Computed values

crystal  symmetry  theory  result
copper ruthenium tantalum oxide CuRuTaO6  P42nm, No. 102  r²SCAN shifted to the HSE06 gap  computed blueshift of the absorption onset from the bandgap 0.23 eV; E_onset (direct absorption, α = 10/μm) 1.63 eV; α at 589 nm (direct transitions only) 41 per μm; ideal solar cell efficiency η (thickness L = 0.5 μm, direct absorption) 24.9 %
intermetallic Ba2Sr6RhIr  Fm-3m, No. 225  r²SCAN  computed fundamental gap including spin–orbit effects 0.00 eV
yttrium zirconium germanide YZrGe4  Amm2, No. 38  r²SCAN  average QTAIM charge of Y 1.62 e; average QTAIM charge of Zr 1.50 e; average QTAIM charge of Ge -0.78 e
intermetallic La5Sn  Cmmm, No. 65  r²SCAN  La 5d contribution to N(EF) in states per eV per La atom 1.16; La 4f contribution to N(EF) in states per eV per La atom 0.13; Sn 5s contribution to N(EF) in states per eV per Sn atom 0.027; Sn 5p contribution to N(EF) in states per eV per Sn atom 0.29